First-principles data

Crystal; Method; Remark; k_AF (T = 300 K) [W/m·K]; 300 K thermal diffusivity [mm²/s]
amorphous Si65Ca24Al11 oxynitride with 37% N; r2SCAN+rVV10; "a learned potential made the glass; this method failed its lab check; its conductivities tend to be low"; 0.999; 0.484
amorphous Si89B6Al5 oxynitride with 45% N; r2SCAN+rVV10; "a learned potential made the glass; this method failed its lab check; its conductivities tend to be low"; 1.10; 0.577